AgMg2InSe4 [#8] by r²SCAN+rVV10 and r²SCAN (remark: signs depend on the cell's orientation) => e31 component of the piezoelectric stress tensor 0.38 C m⁻², e32 component of the piezoelectric stress tensor 0.04 C m⁻², e33 component of the piezoelectric stress tensor -0.01 C m⁻², e35 component of the piezoelectric stress tensor 0.06 C m⁻²
SrLaGa3O7 [#35] by r2SCAN meta-GGA (remark: signs depend on the cell's orientation) => e15 component of the piezoelectric stress tensor -0.51 C m⁻², e24 component of the piezoelectric stress tensor 0.26 C m⁻², e31 component of the piezoelectric stress tensor 0.02 C m⁻², e32 component of the piezoelectric stress tensor 0.19 C m⁻², e33 component of the piezoelectric stress tensor 0.17 C m⁻²